[r²SCAN] Sc4ZnSnN2 [P-6m2]: Drude plasma frequency = 3.32 eV, r.m.s. Fermi speed = 3.14 ×10⁵ m/s, bulk resistivity × electron mean free path = 18.3 ×10⁻¹⁶ Ω m², minimum plasma energy ħω_p = 1.40 eV, maximum plasma frequency = 3.94 eV, figure of merit ρλ along the optimal transport axis = 13.3 ×10⁻¹⁶ Ω m²